Computed values

r2SCAN gives monoclinic AgCu4NiSn2 (space group Pm, #6) a density of electronic states g(E) within roughly 0.2 eV on either side of the Fermi level of 0.330 states/eV per atom. PW91 predicts that rhombohedral ordered Sc0.5Ga0.5N (space group R-3m, #166) ((0001)-plane biaxial strain: +1%, cell clamped out of plane) has a computed minimum direct energy gap of 2.464 eV. PBEsol gives monoclinic Cs2BiSbTe4 (space group C2/m, #12) a conduction-band effective mass of 0.14 m₀. AM05 gives rhombohedral CoAlO3 (space group R-3, #148) (at p = 3 GPa) an atomic volume of 8.4 Å³/atom.